Computed values

otherwise bare Si(001)-2×1, band of the bend of CH bonded to three Si (2 modes per cell) at the reacting site before the step Cl* + H* → HCl(g) (at neighbouring atoms of two dimers in one row (Si-Cl and C-H)), slab model with a cell area of 2.4 nm² by PBEsol (remark: not checked against measurements) → out-of-plane IR intensity per cell 0.2 km/mol
HI adsorbed on an IrSi(011) slab (axes b < a < c), Si-terminated and precovered with 8.9 I per nm², periodic surface cell of 1.57 square nanometres by optB88-vdW//rev-vdW-DF2 (remark: the same calculation in rev-vdW-DF2 missed its lab check on clean surfaces) → Ead (negative = bound) -0.38 eV
bare (100)-oriented copper surface, Cl atom (bonded to 4 Cu of the surface) of reacted Si2Cl6 (split into Cl5Si2 (on Cu) and Cl (on Cu)), adsorption density 0.99 nm⁻² by PBEsol ΔSCF on r²SCAN+rVV10 geometries (remark: its lab check passed, but had no case like this; other products may be lower) → Cl 2p3/2 binding energy (referenced to the Fermi level, calibrated to one measured line) 198.73 eV
Mo(110) with no preadsorbed species, band of the antisymmetric deformation of CH3 bonded to N (2 modes per cell) at the reacting site after the step NMe2* → NMe* + CH3* (earlier: NMe2 is adsorbed alone), slab model with a cell area of 1.1 nm² by r²SCAN+rVV10 (remark: not checked against measurements; the product may have lower forms) → out-of-plane IR intensity per cell 0.0 km/mol
Al4Sb3As (space group P-43m), Hf on Al's site, an ordered alloy by DD-RSH-CAM (remark: this method missed its lab check on levels) → E_ZPL (hole capture, initial charge 0) 1.12 eV, relaxation energy for hole capture in charge state 0 0.07 eV, Eem (radiative h⁺ capture, initial charge 0) 1.04 eV, full width at half maximum of the emission band at 300 K for hole capture at charge 0 0.14 eV
one Si atom on free-standing graphene with a 21.8° tilt boundary of pentagons and heptagons by rev-vdW-DF2 on r²SCAN+rVV10 geometries (remark: r2SCAN+rVV10 missed the one such barrier measured; bonds of the sheet break open; partly strain, at r2SCAN+rVV10's lattice constant) → ETS for permeation (relative to the free atom) 2.13 eV, saddle-point energy for passage through the sheet, relative to the pristine-sheet adatom 2.81 eV
germanium, substitutional Bi impurity complexed with a substitutional P impurity, at the measured lattice, charge +1, spin 1/2, about Cs symmetry, nucleus: Ge with 4 Ge at 2.43 to 2.44 Å, 3.76 Å from the atom with the most spin, mean of 2 alike by DD-PBE0 on HSE06 geometries (remark: this charge is never the stable one; rough, as it's sensitive to the k-mesh; the isotropic part lacks core polarization) → isotropic component of the germanium-73 hyperfine tensor -11.5 MHz, b(⁷³Ge) (hyperfine tensor with A∥ = a + 2b) -0.25 MHz
wurtzite GaN (space group P63mc), P on N's site next to Sc on Ga's site, net spin 1 μB at charge +1 and 0 μB at charge 0 by HSE06 (remark: the pair isn't bound at some charges; such barriers missed their lab check, and real ones can be far lower) → classical thermal barrier for electron capture from the 1D configuration-coordinate model, starting charge state +1 2.15 eV